Computed values

r2SCAN+rVV10 predicts that hexagonal FePt2 (space group P-62m) has a near-Fermi-level density of states (DOS, window half-width ≈ 0.2 eV) of 0.563 states/eV per atom, a spin polarisation of the electronic states near the Fermi level of -56.20 % and a largest local spin magnetic moment μ_spin of 3.392 μB. r2SCAN meta-GGA predicts that a tetragonal gallium orthoniobate(110) slab (space group I41md) (9.3 Å film) has an electron affinity of 5.2 eV. DFT-LDA predicts that Ge3BiGaTe6 (space group Cm) has a near-Fermi-level density of states (DOS, window half-width ≈ 0.4 eV) of 0.353 states/eV per atom. vdW-DF2 predicts that VMn2Se3 (space group Pm) has a largest local spin magnetic moment μ_spin of 3.557 μB. HSE06 hybrid DFT predicts that a neutral Ti-on-Pd antisite (next to 8 Pd and 4 Ti) in TiPd6In (space group P4/mmm) (32-atom cell) has a near-Fermi-level density of states (DOS, window half-width ≈ 0.4 eV) of 0.297 states/eV per atom. r2SCAN+D3(BJ)+SOC gives tetragonal CuIr2Sc3 (space group P4/mmm) (remark: doubtful: it includes the strain energy of another functional's geometry) an enthalpy of formation of -0.9 eV atom⁻¹. HSE06 hybrid DFT predicts that the (100) surface of Ni5O8 (space group C2/m) (9.0 Å film) (remark: not the ground state) has an ionization potential of 6.4 eV. GGA-PBEsol predicts that an orthorhombic Al4CuPdSc2(110) slab (space group Amm2) (8.8 Å film) has a WF of 4.4 eV. GGA-PBEsol predicts that a neutral native Cu interstitial (Cu_i) in rhombohedral Ag6Cu (space group R-3m) (28-atom cell, Ag-rich) has a formation enthalpy of 1.9 eV. DFT-LDA predicts that a tetragonal chromium monosilicide(001) slab (space group P4/nmm) (10.3 Å film) has a near-Fermi-level density of states (DOS, window half-width ≈ 0.2 eV) of 0.837 states/eV per atom, a spin polarisation of the electronic states near the Fermi level of -17.06 % and a largest local spin magnetic moment μ_spin of 2.094 μB. optB88-vdW gives tetragonal Ge2Hf2Ti (space group P4/mbm) a near-Fermi-level density of states (DOS, window half-width ≈ 0.4 eV) of 0.802 states/eV per atom. PET-MAD-S 1.6 (machine-learned potential) predicts that tetragonal Mo5Nb2Ti (space group I4/mmm) has a C44 of 54.42 GPa and a ν_VRH of 0.323. HSE06 hybrid DFT predicts that substitutional Pd on the Si site (Pd_Si) in tetragonal dizirconium silicide (space group I4/mcm) (1 in 8) has a near-Fermi-level density of states (DOS, window half-width ≈ 0.4 eV) of 0.507 states/eV per atom. GGA-PBEsol gives hexagonal CSi5 (space group P-6m2) a near-Fermi-level density of states (DOS, window half-width ≈ 0.4 eV) of 0.154 states/eV per atom. HSE06+D3(BJ) predicts that As substituting for Se (site 1 of 5) in HfSSe (space group P1) (1 in 10) (remark: doubtful: the moment doesn't fit the electron count, so bands are partly filled on this k-mesh) has a theoretical largest eigenvalue gap in the neighborhood of the Fermi level of 0.684 eV, a theoretical energy gap between occupied and unoccupied states of 0.000 eV, a cell spin magnetic moment of 0.500 μB and a largest local spin magnetic moment μ_spin of 0.135 μB. optB86b-vdW predicts that a tetragonal Al2CuLaNi(100) slab (space group P4/nmm) (4.2 Å film) (remark: doubtful) has a near-Fermi-level density of states (DOS, window half-width ≈ 0.2 eV) of 0.854 states/eV per atom.